{"compound": "CsCl-type NiAl(110) with 12.1 Cl/nm² at its interface with another CsCl-type NiAl(110)", "system": "layers listed bottom to top, close-packed directions aligned", "method": "r²SCAN + Landauer transport", "remark": "this method missed its lab check on sharp joins of pure metals; an idealized interface; a lower structure may exist", "area-specific resistance [fΩ m²]": 71.4, "average electron reflection coefficient [%]": 98.7, "G/A (Landauer) [×10¹⁵ S/m²]": 0.01382}
{"compound": "Σ7 (111) twist grain boundary in fcc Au", "method": "r²SCAN + Landauer transport", "remark": "this method missed its lab check", "area-specific resistance [fΩ m²]": 0.130, "average electron reflection coefficient [%]": 9.91, "G/A (Landauer) [×10¹⁵ S/m²]": 0.7610}
{"compound": "the rock-salt TaC(001) / hcp Ru(0001) junction", "system": "listed from the bottom up, matched at 3:5 surface cells, strained by up to 2.5%, each crystal's close-packed rows turned from the last one's by 14°", "method": "LAK + Landauer transport", "remark": "the same calculation in r2SCAN missed its lab check on sharp joins of pure metals; an idealized interface", "area-specific resistance [fΩ m²]": 1.05, "mean electron reflectivity (incidence from the lower TaC) [%]": 43.9, "mean electron reflectivity seen from the upper Ru [%]": 69.0, "G/A (Landauer) [×10¹⁵ S/m²]": 0.5356}
{"compound": "Σ9 (111)/(-1-15)[1-10] asymmetric tilt grain boundary in bcc W", "method": "PBEsol + Landauer transport", "remark": "the same calculation in r2SCAN missed its lab check", "area-specific resistance [fΩ m²]": 1.65, "electron reflection coefficient R (mean), (111) side incidence [%]": 60.2, "electron reflection coefficient R (mean), (-1-15) side incidence [%]": 61.4, "G/A (Landauer) [×10¹⁵ S/m²]": 0.3694}
{"compound": "asymmetric 43.2° grain boundary (5 -8 4)/(-10 -2 1) (Σ35) in CsCl-type IrAl", "method": "r²SCAN + Landauer transport", "remark": "this method missed its lab check on pure metals' clean boundaries; a form of nearly equal energy has another resistance; may not be converged", "area-specific resistance [fΩ m²]": 7.35, "electron reflection coefficient R (mean), (5 -8 4) side incidence [%]": 69.3, "electron reflection coefficient R (mean), (-10 -2 1) side incidence [%]": 70.4, "G/A (Landauer) [×10¹⁵ S/m²]": 0.09501}
{"compound": "Σ53 (6-41)[11-2] symmetric tilt grain boundary in CsCl-type RuAl", "method": "LAK + Landauer transport", "remark": "the same calculation in r2SCAN missed its lab check on pure metals' clean boundaries", "area-specific resistance [fΩ m²]": 1.28, "average electron reflection coefficient [%]": 63.5, "G/A (Landauer) [×10¹⁵ S/m²]": 0.4949}
{"compound": "Σ = 3 (77-2)_1/(1 1 10)_2 asymmetrical [1-10] tilt boundary in b.c.c. niobium", "method": "LAK + Landauer transport", "remark": "the same calculation in r2SCAN missed its lab check", "area-specific resistance [fΩ m²]": 0.558, "electron reflection coefficient R (mean), (77-2) side incidence [%]": 50.1, "electron reflection coefficient R (mean), (1 1 10) side incidence [%]": 52.1, "G/A (Landauer) [×10¹⁵ S/m²]": 0.9156}
{"compound": "the Σ27 (115)[1-10] symmetric tilt grain boundary in rock-salt TaC", "method": "PBEsol + Landauer transport", "remark": "the same calculation in r2SCAN missed its lab check on pure metals' clean boundaries", "area-specific resistance [fΩ m²]": 1.90, "average electron reflection coefficient [%]": 65.8, "G/A (Landauer) [×10¹⁵ S/m²]": 0.3464}
{"compound": "CsCl-type RhAl(110)–rock-salt TiN(111)–CsCl-type RhAl(110) trilayer with 7 atomic planes of N-terminated TiN", "system": "bottom layer first, near-coincidence cell with 6, 10 and 6 surface unit cells, strain no more than 1.7%, twist angles between neighbouring crystals' close-packed directions θ_1 = 19°, θ_2 = 19°", "method": "LAK + Landauer transport", "remark": "the same calculation in r2SCAN missed its lab check on sharp joins of pure metals; an idealized interface", "area-specific resistance [fΩ m²]": 6.14, "average electron reflection coefficient [%]": 70.6, "G/A (Landauer) [×10¹⁵ S/m²]": 0.1150}
{"compound": "hcp Ru(0001) / 4 atomic planes of Mo2N (fcc metal with ordered N in half of its octahedral holes)(001) / hcp Ru(0001) junction", "system": "bottom layer first, near-coincidence cell with 17, 6 and 17 surface unit cells, strain no more than 2.3%, twist angles between neighbouring crystals' close-packed directions θ_1 = 4°, θ_2 = 4°", "method": "LAK + Landauer transport", "remark": "the same calculation in r2SCAN missed its lab check on sharp joins of pure metals; an idealized interface", "area-specific resistance [fΩ m²]": 2.18, "average electron reflection coefficient [%]": 78.7, "G/A (Landauer) [×10¹⁵ S/m²]": 0.3616}
{"compound": "fcc Rh(111) / D022 Al3Ti(112) junction", "system": "bottom layer named first, 13:3 surface-cell coincidence, residual strain ≤ 2.2%, close-packed rows at 21° to those of the preceding crystal", "method": "LAK + Landauer transport", "remark": "the same calculation in r2SCAN missed its lab check on sharp joins of pure metals; an idealized interface", "area-specific resistance [fΩ m²]": 1.46, "mean electron reflectivity seen from the lower Rh [%]": 83.0, "average reflection probability of electrons arriving from the overlying Al3Ti [%]": 27.1, "G/A (Landauer) [×10¹⁵ S/m²]": 0.3774}
{"compound": "interface between NaCl-type TiC(001) and fcc Cu(111)", "system": "bottom layer named first, 3:5 surface-cell coincidence, residual strain ≤ 1.3%, close-packed rows at 14° to those of the preceding crystal", "method": "r²SCAN + Landauer transport", "remark": "this method missed its lab check on sharp joins of pure metals; an idealized interface", "area-specific resistance [fΩ m²]": 40.1, "mean electron reflectivity (incidence from the lower TiC) [%]": 92.2, "mean electron reflectivity seen from the upper Cu [%]": 97.9, "G/A (Landauer) [×10¹⁵ S/m²]": 0.02370}
{"compound": "(001)-oriented ZrSi2–O–ZrSi2 sandwich with C49-structure leads and 7.3 interlayer atoms per nm²", "system": "layers listed bottom to top, close-packed directions aligned", "method": "PBEsol + Landauer transport", "remark": "the same calculation in r2SCAN missed its lab check on sharp joins of pure metals; an idealized interface; may not be converged; a lower structure may exist", "area-specific resistance [fΩ m²]": 5.70, "average electron reflection coefficient [%]": 68.5, "G/A (Landauer) [×10¹⁵ S/m²]": 0.1202}
{"compound": "bcc Mo(110) / Ti-terminated C49 TiSi2(010) junction", "system": "from bottom to top, 9:5 cell coincidence, strain no more than 1.5%, close-packed rows aligned", "method": "PBEsol + Landauer transport", "remark": "the same calculation in r2SCAN missed its lab check on sharp joins of pure metals; an idealized interface; may not be converged", "area-specific resistance [fΩ m²]": 7.28, "mean electron reflectivity seen from the lower Mo [%]": 91.6, "average reflection probability of electrons arriving from the overlying TiSi2 [%]": 55.9, "G/A (Landauer) [×10¹⁵ S/m²]": 0.1013}
{"compound": "(118)[1-10] symmetric tilt grain boundary in C11b WSi2", "method": "r²SCAN + Landauer transport", "remark": "this method missed its lab check on pure metals' clean boundaries; sensitive to the cell, as the crystal has few channels; may not be converged", "area-specific resistance [fΩ m²]": 10.5, "average electron reflection coefficient [%]": 61.3, "G/A (Landauer) [×10¹⁵ S/m²]": 0.05821}
{"compound": "Σ3 (44-5)/(-2-27)[1-10] asymmetric tilt grain boundary in fcc Ir", "method": "PBEsol + Landauer transport", "remark": "the same calculation in r2SCAN missed its lab check", "area-specific resistance [fΩ m²]": 0.549, "electron reflection coefficient R (mean), (44-5) side incidence [%]": 50.7, "electron reflection coefficient R (mean), (-2-27) side incidence [%]": 53.8, "G/A (Landauer) [×10¹⁵ S/m²]": 0.9518}